{"compound": "S diffusion along the (11-24)[1-100] symmetric tilt grain boundary in hcp Ru", "method": "RPBE", "remark": "the same calculation in r2SCAN missed its lab check", "segregation energy from its most stable site in bulk Ru (negative if bound) [eV]": -2.21}